Compound  System  Theory  Remark  Result
α-cristobalite SiO2(101) with a single-silanol surface concentration of 4.9 × 10¹⁴ cm⁻²  reaction O-SiHCl2* + N2O → O-SiCl2(OH)* + N2 (oxidant's insertion; following O-H* + SiHCl3 → O-SiHCl2* + HCl; the grafted Si is bonded to one O of the surface), calculated in a cell of 1.63 square nanometers  r²SCAN+rVV10  -  TS bond length of the new Si-O bond 1.84 Å; TS bond length of the new H-O bond 1.68 Å; saddle-point distance R(Si···H) of the bond broken in the reaction 1.54 Å; saddle-point distance R(O···N) of the bond broken in the reaction 1.51 Å; TS imaginary frequency (lower bound) 911 cm-1
bare C54-TiSi2(001)  surface Ti atom (bonded to H and 8 Si, and to C and Al of the adsorbate; level with the adsorbate-free surface's top heavy atom) beside reacted AlHMe2 (split into C2H6Al (on Si and Ti) and H (on Si and Ti)), coverage 0.64 per nm²  r²SCAN ΔSCF on r²SCAN+rVV10 geometries  its lab check passed, but had no case like this; the thin slab distorts; the surface is metastable, as it has a lower form; its calibration, in a metal, may not carry over; other products may be lower  Ti 2p3/2 BE (vs. EF, one-point calibration to experiment) 453.95 eV
reaction Mo((CH3)3CN)2(N(CH3)2)2* → Mo((CH3)3CN)(N(CH3)2)2* + (CH3)3CN* on Mo(321) precovered with 3.0 N(CH3)2 per nm²  1.67 nm² of surface per periodic cell  RPBE//rev-vdW-DF2  the saddle has no imaginary mode on a rigid slab; any barrier to entering the layer is left out  TS energy vs. gas-phase reactant 7.78 eV
Pca2₁ ZrO2 with Sc on 6.25% and W on 3.12% of the cation sites  zero stress, one Zr29Sc2WO64 special quasirandom structure (SQS)  r²SCAN+rVV10  -  CN_eff(O) 3.3; mean interatomic distance from O to its bonded neighbors 2.133 Å